Computed values

| formula | system | method | remark | result |
|---|---|---|---|---|
| amorphous InGaZnO4 of low density (4.75 g/cm³) | O atom (neighbours Ga at 1.82 Å (which has 4 O), In at 2.09 Å (4 O), In at 2.13 Å (3 O); 3.35 Å from the defect) at an O vacancy holding one H (charge -1; as H on metal; the missing O was bonded to 1 In, 1 Ga and 1 Zn; nearest metals In at 2.0 Å, Zn at 2.0 Å, Ga at 2.0 Å, Ga at 3.0 Å and Zn at 3.7 Å) | HSE06 ΔSCF on r2SCAN geometries | not checked against measurements; a learned potential made the glass; it may ionize in a larger cell; metals trap two of the electrons, and in HSE06 such forms are almost never as stable as charge +1; without the cell's charged background, about 0.2 eV higher per unit of positive charge | O 1s XPS binding energy shift vs. the mean over O atoms in the defect-free film -0.67 eV |
| OH-terminated α-cristobalite SiO2(101) bearing 4.9 single Si–OH groups per square nanometer | C atom (in C6H6N; bonded to N and 2 C) of the adsorbed product of the step OH* + aniline → NHPh* + H2O, coverage 0.61 per nm² | r2SCAN ΔSCF on r2SCAN+rVV10 geometries | its lab check passed, but had no case like this; the product may have lower forms | carbon 1s ionisation energy referred to the adsorbate-free surface's vacuum level after calibration against a single measured line 291.42 eV |